Calculated properties

Calculations on the reaction N-Ga(NMe2)2* + NH3 → N-Ga(NH2)(NMe2)* + HNMe2 (co-reactant's ligand exchange; following N-H* + Ga(NMe2)3 → N-Ga(NMe2)2* + HNMe2; the grafted Ga is bonded to one NH and one NH2 of the surface) on GaN (101̄0) facet with one Ga–NH₂ bond per top Ga and one N–H bond per top N (periodic cell with a 0.99 nm² cross section) with RPBE//r2SCAN+rVV10 (remark: r2SCAN+rVV10 missed its lab check on barriers; a higher saddle may lie on the way; the path ends above the lowest product, and the step's own rise may be far lower) yield an overall barrier height including desorption, max(E_j − E_i) over all states i and later states j of 0.63 eV. Calculations on near-surface diffusion of F deeper into Al/Co-terminated CoAl(110) (the most weakly bound atom of an adsorbed layer of 10.3 F atoms/nm² (7 per cell), with the others left on the surface, from its most stable site on the surface to that 2.15 to 4.3 Å deep) with rev-vdW-DF2 (remark: not checked against measurements; magnetic, but relaxed without spin; metastable, as a structure with another adatom moved lies lower; the saddle leads to a state with another adatom moved) yield an overall activation energy (no ZPE) of 3.92 eV, a ZPE(TS) − ZPE(IS) of 0 eV and a kinetic prefactor (300 °C) of 3.2e+12 s⁻¹. With RPBE on rescaled rev-vdW-DF2 geometries, we obtain for inward diffusion of H at the Si/Ti-terminated C54-TiSi₂(131) surface (axes chosen so that a < b < c, 1.4 hydrogen atoms per square nanometre, from its most stable site on the surface to its most stable site down to 2.15 Å below) (remark: not checked against measurements) an overall activation energy (no ZPE) of 0.88 eV. With HSE06-D3(BJ)//r2SCAN+rVV10, we obtain for the ligand transfer F* + Zn(C2H5)2 → C2H5* + ZnF(C2H5), which hands C2H5 to a top Zr atom (originally bonded to 6 F) on ZrF₄(1̄11) in the β phase (lateral cell area of 1.80 nm²) (remark: r2SCAN+rVV10 missed its lab check on barriers; a lower path may exist; the product has a lower form) a highest overall barrier between any state and a later state, with the desorption step counted of 2.48 eV. With BEEF-vdW on rescaled rev-vdW-DF2 geometries, we obtain for outward nitrogen transport at the (110)-oriented niobium surface (1.6 × 10¹⁴ N atoms/cm², migration from the most favorable site 2.15–4.3 Å deep to the most favorable one no deeper than 2.15 Å) (remark: the same calculation in rev-vdW-DF2 missed its lab check) an overall activation energy (no ZPE) of 1.79 eV. Calculations on outward oxygen transport at the (0001)-oriented ruthenium surface (most weakly bound atom of a 10.5 atoms/nm² O adlayer (6 per cell), the rest remaining adsorbed, from its most stable site at a depth of 2.15–4.3 Å to its most stable subsurface site within 2.15 Å of the surface) with r2SCAN+rVV10 on rescaled rev-vdW-DF2 geometries (remark: not checked against measurements) yield an overall activation energy (no ZPE) of 1.36 eV. Calculations on the reaction OH* + phenol → OPh* + H2O (surface group's replacement) on hydroxylated (111) surface of bixbyite-type In₂O₃, bearing 3.4 bridging OH groups per square nanometre (1.78 nm² slab cell) with RPBE//r2SCAN+rVV10 (remark: not checked against measurements; no saddle was found; the barrier from the intact adsorbed state is unknown; the product isn't quite the equation's) yield an energetic span δE, max(E_j − E_i) with state j after state i, desorption included of 0.43 eV. Calculations on the ligand transfer F* + HI → I* + HF, which hands I to a top Al atom (originally bonded to 5 F) on α-AlF₃ (112̄0) (lateral cell area of 1.39 nm²) with ωB97M-V//r2SCAN+rVV10 (remark: r2SCAN+rVV10 missed its lab check on barriers; a more strongly bound state lies off this path) yield a highest overall barrier between any state and a later state, with the desorption step counted of 0.95 eV. With rev-vdW-DF2//r2SCAN+rVV10, we obtain for the reaction O-H* + Co(acac)3 → O-Co(acac)2* + Hacac (first ligand exchange) on α-cristobalite SiO2(101) with 4.9 single silanols per nm² (1.63 nm² cell) (remark: r2SCAN+rVV10 missed its lab check on barriers; the saddle may be that of another motion) an energetic span δE, max(E_j − E_i) with state j after state i, desorption included of 1.68 eV. With RPBE on rescaled rev-vdW-DF2 geometries, we obtain for inward diffusion of F at the Ni/Si-terminated NiSi(111) surface (axes b < a < c, the most weakly bound atom of an adsorbed layer of 5.2 F atoms/nm² (4 per cell), with the others left on the surface, from its most stable site on the surface to that up to 2.15 Å deep) (remark: not checked against measurements; a whole plane shifted sideways, so it may depend on the slab's size; the saddle leads to a state with another adatom moved) an overall activation energy (no ZPE) of 4.23 eV. Calculations on near-surface diffusion of N deeper into Co/Si-terminated CoSi(100) (1.3 N atoms/nm², from the lowest-energy site within 2.15 Å below the surface to the lowest-energy site at a depth of 2.15–4.3 Å) with BEEF-vdW on rescaled rev-vdW-DF2 geometries (remark: not checked against measurements; a lower route may have been missed) yield an overall activation energy (no ZPE) of 1.67 eV. Calculations on the etch step *PdBr + *Br → PdBr2(g) (the Pd is an adatom, and takes Br from the terrace) on Pd(111) with 3.8×10¹⁴ Br/cm² on its terrace (lateral cell area of 1.05 nm²) with r2SCAN+rVV10 (remark: not checked against measurements; r2SCAN+rVV10's magnetism here may be an artefact; the open-shell product is less sure; the saddle may be that of another motion) yield a highest overall barrier between any state and a later state, with the desorption step counted of 4.11 eV.